First-principles data

crystal	symmetry	theory	shear modulus [GPa]	Young's modulus [GPa]
La2HgC2	I4/mmm	GGA-PBEsol	48	122
Ba3Sr4O7	Immm	r²SCAN	46	116
LaN2	C2/c	r²SCAN	45	119
Hf2Se	P63/mmc	r²SCAN	74	185
ScMg2Ni	Cmcm	r²SCAN	24	63
Sc3Fe7B2	P63/mmc	r²SCAN	89	222
Pt7Cu5	C2/m	r2SCAN+rVV10	82	221
GaTaN2	P63/mmc	r²SCAN	195	481